[r2SCAN+rVV10] monoclinic CoTaTe₂ in #14: n(Co 3d) per atom summed over filled states = 7.9, occupied Co 3d band centre relative to E_F = -2.06 eV, n(Ta 5d) per atom summed over filled states = 4.1, occupied Ta 5d band centre relative to E_F = -2.88 eV, n(Te 5s) per atom summed over filled states = 1.8, occupied Te 5s band centre relative to E_F = -11.75 eV